First-principles data

* surface reaction between (MeCp)* and O* forming cyclo[C(CH$_2$)CHCHCHCH]* + OH* on Ir (100): RPBE//rev-vdW-DF2 (remark: not checked against measurements) reaction energy for separately adsorbed reactants and products -0.37 eV
* RuAl(110) with 4.0 Cl per nm² on the terrace, etch step *RuCl + *Cl → RuCl2(g) (the Ru is an adatom, and takes Cl from the terrace), 1.00 nm² surface cell: RPBE//r²SCAN+rVV10 (remark: not checked against measurements; its electronic state is in doubt; r2SCAN+rVV10's magnetism here may be an artefact; the product is barely a minimum) reaction energy with the adsorbed products as the final state 0.59 eV
* reaction Al(iPr-amd)I2* → AlI2* + iPr-amd* on Al/Cu-terminated η2-CuAl(001) (axes b < c < a), iPr-amd: N,N'-diisopropylacetamidinate: optB88-vdW//rev-vdW-DF2 (remark: this method puts whole depositions too far uphill) reaction energy for separately adsorbed reactants and products -0.12 eV
* surface reaction CH$_3$CH$_2$I_ads → C$_2$H$_5$_ads + I_ads on Rh(111) with 3.0 × 10¹⁴ cm⁻² of preadsorbed CH$_2$CHCH$_2$, surface cell area 1.01 nm²: r²SCAN+rVV10//rev-vdW-DF2 (remark: not checked against measurements; the slab's lower magnetic state isn't used) reaction energy for separately adsorbed reactants and products -1.60 eV
* the reaction Cu(dmap)2* → Cu(dmap)* + dmap* on Al-terminated θ-CuAl2(001) precovered with 10.9 O per nm², 1.83 nm² cell, dmap: 1-dimethylamino-2-propoxide: rev-vdW-DF2 (remark: this method puts whole depositions too far uphill; the surface itself rearranges; the layer rearranges into a higher form than its reference, and a lower one may exist; an adsorbed state may be short-lived; it may split as it lands; the layer rearranges into a lower form than its reference; the layer has a lower arrangement that the search missed) reaction energy for separately adsorbed reactants and products -2.52 eV
* the reaction CH3OH* → CH3O* + H* on Mo(321) precovered with 1.2 PhEt per nm², 1.67 nm² cell, PhEt: ethylbenzene: RPBE//rev-vdW-DF2 (remark: not checked against measurements) reaction energy for separately adsorbed reactants and products -1.79 eV
* a-Si$_3$N$_4$ with 4.3 NH$_2$/nm² and 4.3 NH/nm², etch step (*N)2(*NH)Si(NH2) + HF(g) → (*N)(*NH)SiF(NH2) + *NH (HF breaking the Si-N back bond (to *N)), reacting Si initially has N nearest neighbors at 1.71, 1.71, 1.81 and 1.85 Å and loses its bond to the one at 1.85 Å, 1.16 nm² cell: r²SCAN+rVV10 (remark: not checked against measurements; its edge-sharing tetrahedra may be unusually reactive; one patch of a glass that a learned potential made; one site of one small amorphous model; the surface is metastable, as it has a lower form) product energy relative to the separated reactants -2.28 eV
* Si$_{0.5}$Ge$_{0.5}$(100)-(2×1), with one Cl on each dimer atom, etch step (*Ge)GeCl3 + *Ge-Cl → *Ge + *Ge + GeCl4(g) (GeCl4 leaving, with a neighbour's Cl; once the site has reacted with 2 Cl2), one Ge at the site starts with bonds of 2.17, 2.17 and 2.18 Å to Cl and 2.57 Å to another Ge, simulation cell of 1.22 nm²: RPBE//r²SCAN+rVV10 (remark: r2SCAN+rVV10 missed its lab check on desorption; includes the strain of a crowded layer; one random arrangement of the alloy) reaction energy to the separated products -2.66 eV, energy of the desorbed gaseous product relative to its adsorbed state -0.16 eV
* Me-amd(ads) → CH$_3$NC(CH$_3$)NCH$_2$(ads) + H(ads) on Co(0001), Me-amd: N,N'-dimethylacetamidinate: rev-vdW-DF2 (remark: not checked against measurements) reaction energy for separately adsorbed reactants and products -0.08 eV
* 2×1-reconstructed 3C-SiC(001) surface, otherwise fully H-terminated, reaction Br* + H* → HBr(g) (recombinative desorption) at the two atoms of one dimer (Si-Br and Si-H), 1.52 nm² surface cell: RPBE//r²SCAN+rVV10 (remark: not checked against measurements) reaction energy to the separated products 3.13 eV
* reaction Ta(CH3O)N* + H* → TaN* + CH3OH* on N-terminated ε-TaN(10-11): rev-vdW-DF2 (remark: this method puts whole depositions too far uphill) reaction energy for separately adsorbed reactants and products 1.90 eV
* hydroxylated α-quartz SiO$_2$(10$\bar{1}$0) with 7.6 vicinal silanols nm⁻², etch step (*O)3SiF + HF(g) + NH3(g) → (*O)2SiF2 + *OH + NH3(g) (HF breaking the Si-O back bond, with NH3 as the proton's relay), 1.31 nm² surface cell: HSE06-D3(BJ)//r²SCAN+rVV10 with a CCSD(T) cluster correction (remark: not checked against measurements; the reference surface relaxed to a lower form) ΔE$_{rxn}$ with reactants and products at infinite separation 0.23 eV, ΔE$_{rxn}$ from isolated reactants to adsorbed products (before desorption) -0.08 eV
* surface reaction SiClF_ads → SiCl_ads + F_ads on tetragonal MoSi$_2$(110) terminated by both Mo and Si atoms: r²SCAN+rVV10//rev-vdW-DF2 (remark: not checked against measurements) reaction energy for separately adsorbed reactants and products 0.41 eV
* a-Si:H with 10 at.% H (H$_{12}$Si$_{108}$ model), reaction Si-Si + CH3OH → Si-OCH3 + H-Si of one molecule with one Si-Si bond, mean from a sample of 3 typical bonds: r²SCAN on r²SCAN+rVV10 geometries (remark: the same calculation in r2SCAN+rVV10 missed its lab check on reaction energies; a learned potential made the glass; some cells of the glass have a lower form; many such bonds gave no path; at some sites the attacked bond doesn't fully break; at some sites the search may have missed a lower form) ΔE$_r$ with respect to the isolated gas molecule and the empty glass host (exothermic if < 0) 1.98 eV
* elementary step SiH$_2$I$_2$* → SiHI$_2$* + H* on Mo$_3$Si(110) (Si termination) with CO pre-adsorbed at 3.0 per nm², surface cell area 1.35 nm²: RPBE//rev-vdW-DF2 (remark: not checked against measurements; it may split as it lands) reaction energy for separately adsorbed reactants and products 0.02 eV
* otherwise adsorbate-free Ge(001)-(2×1), reaction I* + H* → HI(g) (recombinative desorption) at the two atoms of one dimer (Ge-I and Ge-H), 2.56 nm² surface cell: HSE06-D3(BJ)//r²SCAN+rVV10 (remark: not checked against measurements) reaction energy to the separated products 2.28 eV